Simulation summary

PET-OMAD-S (machine-learned potential) predicts that a (112̄0) slab of rhombohedral Sb (thickness t = 4.4 Å) has a surface energy of 0.31 J/m².

r2SCAN meta-GGA predicts that the (110) surface of Li2PdGa (F-43m) (12.8 Å film) has a work function of 3.75 eV.

DFT (PBEsol) predicts that MgIn₂Sb (No. 8) has a lowest optical phonon at the zone centre (negative if imaginary) of 47.58 cm⁻¹.

PET-MAD-S 1.6 (machine-learned potential) gives LaPd₂Si₂ (No. 139) a volume of 18.2 Å³ per atom.

AM05 gives Ru (No. 225) a density of states within about 0.4 eV of the Fermi level of 0.981 states/eV per atom.

GLLB-SC predicts that a sheet of BiSb3Se2Te4 (Cm) (1 layer) (remark: doubtful) has a hole mass (harmonic mean over directions) of 0.253 m_e.

PET-MAD-S 1.6 (machine-learned potential) predicts that the (101) surface of PtGe4 (P4/nbm) (7.6 Å film) has a surface energy of 0.43 J/m².

DFT (PBE) gives Be3ZnO4 (Amm2) a volume of 8.6 Å³ per atom.

DFT (PBEsol) gives Al₂InGa₃Sb₆ (No. 157) a volume of 29.7 Å³ per atom.

r²SCAN+D3(BJ) predicts that Mo₂S₃Te (No. 8) has a volume of 19.9 Å³ per atom.

WC gives LiCoAs (No. 129) a density of states within about 0.2 eV of the Fermi level of 0.779 states/eV per atom.

DFT (PBEsol) gives CoPdNi (No. 156) a net magnetic moment of 0.91 μB per atom.

DFT-LDA gives a neutral S-site vacancy (site 2 of 3) in WNbS₃Te (No. 156) (24-atom supercell, referenced to the pure elements) (remark: doubtful: it includes the strain energy of another functional's geometry) a formation energy of 4.14 eV.

DFT (PBE) gives a neutral N-site vacancy in delta-HfN (32-atom supercell) a density of states within about 0.4 eV of the Fermi level of 0.328 states/eV per atom.

DFT-LDA gives Ta₂NbAsC₂ (No. 6) a density of states within about 0.4 eV of the Fermi level of 0.545 states/eV per atom.

DFT (PBE) predicts that RbAsO₃ (No. 221) has a calculated band gap of 0.00 eV.

r2SCAN meta-GGA predicts that Mo4S2AsTe5 (P3m1) (far pair) (remark: doubtful: the moment doesn't fit the electron count, so bands are partly filled on this k-mesh) has a net spin moment of the cell of 1.062 μB and a largest spin moment on one atom of 0.161 μB.

DFT (PBE) predicts that a B atom occupying a Si lattice site (site 2 of 8) in GeSi₂ (No. 1) (1-in-16 replacement) has a substitution energy of 0.68 eV.

RPBE predicts that the (11-20) surface of Ga2NAs (P3m1) (3.6 Å film) has a calculated band gap of 2.08 eV.

DFT (PBE) predicts that Ag₃Cu₃AlSn (No. 6) has a lattice constant a of 4.856 Å, a lattice constant b of 4.452 Å and a lattice constant c of 5.948 Å.

DFT (PBEsol) gives Ge₂STe (No. 8) (in-plane biaxial strain of -2%, (100) orientation ({0001} in the parent hexagonal cell)) a calculated widest gap near the Fermi level of 0.365 eV and a calculated gap between filled and empty levels of 0.365 eV.

HSE06@PBE predicts that the (100) surface of InGaP2 (Pmn21) (8.0 Å film) has a calculated smallest direct gap of 2.038 eV. In experiments on bulk Ga0.5In0.5P (alloy, F-43m), the band gap is 1.9 eV (298 K, direct, random alloy (disordered Ga/In)).

DFT (PBEsol) gives a (001) slab of rock-salt GdN (thickness t = 19.7 Å) a largest spin moment on one atom of 6.813 μB.

DFT (PBEsol) gives Sn₂GeSi (No. 160) a density of states within about 0.4 eV of the Fermi level of 0.194 states/eV per atom.